DFT results

Calculations on a Fe substitutional on Ga complexed with a Mg substitutional on Ga (FeGa–MgGa) in wurtzite gallium mononitride (space group P63mc) (in its lowest form at each charge) with DD-r2SCAN (remark: not checked against measurements) yield a V_rel (q = 0) of 3.1 Å3, a formation energy sensitivity to equibiaxial tensile strain in the (001) plane for the defect with charge 0, ∂E_form/∂ε of -105 meV/%, a lowest slope of formation energy vs. tensile strain among defect orientations, uniaxial stress along [100], charge 0 of -49 meV/% and a strain derivative of the defect formation energy for uniaxial stress along [100] (tensile strain positive), charge state 0, maximum over defect orientations of -29 meV/%.

Calculations on a Ga substitutional complexed with a Sb substitutional (GaSi–SbSi) in diamond cubic elemental silicon (space group Fd-3m) (in its lowest form at each charge) with r2SCAN yield a V_rel (q = 0) of 14.2 Å3, a formation energy sensitivity to equibiaxial tensile strain in the (001) plane for the defect with charge 0, ∂E_form/∂ε of -109 meV/%, a lowest slope of formation energy vs. tensile strain among defect orientations, uniaxial stress along [110], charge 0 of -53 meV/% and a strain derivative of the defect formation energy for uniaxial stress along [110] (tensile strain positive), charge state 0, maximum over defect orientations of -49 meV/%.

Calculations on a C substitutional on O complexed with a Si substitutional on Al (CO–SiAl) in α-aluminum(III) oxide (space group R-3c) (in its lowest form at each charge) with DD-r2SCAN (remark: not checked against measurements) yield a relaxation volume in charge state -1 with the Fermi level at the valence band maximum of 4.8 Å3, an Ω_rel for q = -1 with EF at the conduction-band minimum of -3.3 Å3, a ∂E^f/∂ε_biax, (001) plane, tensile ε > 0, q = -1, EF = VBM of -228 meV/%, a strain derivative of the defect formation energy for uniaxial stress along [100] (tensile strain positive), charge state -1, EF at the VBM, minimum over defect orientations of -94 meV/% and a maximum strain derivative of the defect formation energy over orientations, uniaxial tension along [100], charge state -1, Fermi level at the VBM of -61 meV/%.

Calculations on a C substitutional on O complexed with a N substitutional on O (CO–NO) in α-quartz silicon(IV) oxide (space group P3221) (in its lowest form at each charge) with DD-r2SCAN (remark: depends on the cell's size; not checked against measurements) yield a relaxation volume in charge state +1 with the Fermi level at the valence band maximum of -24.9 Å3, an Ω_rel for q = +1 with EF at the conduction-band minimum of -4.2 Å3, a ∂E^f/∂ε_biax, (001) plane, tensile ε > 0, q = +1, EF = VBM of 131 meV/%, a strain derivative of the defect formation energy for uniaxial stress along [100] (tensile strain positive), charge state +1, EF at the VBM, minimum over defect orientations of -17 meV/% and a maximum strain derivative of the defect formation energy over orientations, uniaxial tension along [100], charge state +1, Fermi level at the VBM of 135 meV/%.

Calculations on interstitial He in Ni2Si (space group Pnma) (most stable site, He next to 2 Ni, host Ni displaced off the lattice sites) with r2SCAN (remark: rough, from a coarse k-mesh) yield a defect relaxation volume of 10.6 Å3.

Calculations on a F substitutional on O complexed with an Y substitutional on Hf (FO–YHf) in polar orthorhombic hafnium(IV) oxide (space group Pca21) (in its lowest form at each charge) with DD-r2SCAN (remark: not checked against measurements) yield a V_rel (q = 0) of 6.6 Å3, a formation energy sensitivity to equibiaxial tensile strain in the (001) plane for the defect with charge 0, ∂E_form/∂ε of -122 meV/% and a formation energy change per unit tensile strain under [100] uniaxial stress, defect charge 0 of -39 meV/%.

With DD-r2SCAN, we obtain for an As substitutional on Si complexed with a Mg substitutional on Si (AsSi–MgSi) in 4H-carborundum (in its lowest form at each charge) (remark: not checked against measurements) a relaxation volume in charge state +1 with the Fermi level at the valence band maximum of 9.2 Å3, an Ω_rel for q = +1 with EF at the conduction-band minimum of 9.7 Å3, a ∂E^f/∂ε_biax, (001) plane, tensile ε > 0, q = +1, EF = VBM of -237 meV/%, a strain derivative of the defect formation energy for uniaxial stress along [100] (tensile strain positive), charge state +1, EF at the VBM, minimum over defect orientations of -96 meV/% and a maximum strain derivative of the defect formation energy over orientations, uniaxial tension along [100], charge state +1, Fermi level at the VBM of -91 meV/%.

Calculations on a Fe substitutional on Ga complexed with a Li substitutional on Ga (FeGa–LiGa) in β-gallium sesquioxide (in its lowest form at each charge) with DD-r2SCAN (remark: not checked against measurements) yield a relaxation volume in charge state -2 with the Fermi level at the valence band maximum of 5.2 Å3 and an Ω_rel for q = -2 with EF at the conduction-band minimum of -9.1 Å3.

Calculations on Br at an interstitial site (Br_i) in zircon-type hafnium(IV) silicate (in the lowest form on its migration path) with HSE06 (remark: a rival form or path lies close; not checked against measurements) yield a relaxation volume in charge state +1 with the Fermi level at the valence band maximum of 15.0 Å3 and an Ω_rel for q = +1 with EF at the conduction-band minimum of 19.0 Å3.

Calculations on Be on Al's site next to interstitial H in wurtzite AlN (space group P63mc) (in its lowest form at each charge) with DD-r2SCAN (remark: the pair may not be bound; not checked against measurements) yield a relaxation volume in charge state -2 with the Fermi level at the valence band maximum of 0.9 Å3, an Ω_rel for q = -2 with EF at the conduction-band minimum of -13.1 Å3, a ∂E^f/∂ε_biax, (001) plane, tensile ε > 0, q = -2, EF = VBM of -179 meV/%, a strain derivative of the defect formation energy for uniaxial stress along [100] (tensile strain positive), charge state -2, EF at the VBM, minimum over defect orientations of -66 meV/% and a maximum strain derivative of the defect formation energy over orientations, uniaxial tension along [100], charge state -2, Fermi level at the VBM of -62 meV/%.

With r2SCAN, we obtain for He trapped at a vacancy of Ru in RuSi (space group Pm-3m) (He next to 8 Si and 6 Ru) (remark: rough, from a coarse k-mesh) a defect relaxation volume of -1.9 Å3.

Calculations on a Sr substitutional on La (SrLa) in rhombohedral lanthanum aluminium oxide (space group R-3c) (in its lowest form at each charge) with r2SCAN (remark: rough, as the host's stress is far from linear; not checked against measurements) yield a relaxation volume in charge state -1 with the Fermi level at the valence band maximum of 0.1 Å3, an Ω_rel for q = -1 with EF at the conduction-band minimum of 1.0 Å3, a ∂E^f/∂ε_biax, (001) plane, tensile ε > 0, q = -1, EF = VBM of 12 meV/% and a strain derivative of the defect formation energy under uniaxial tension along [100], charge state -1, Fermi level at the VBM of 3 meV/%.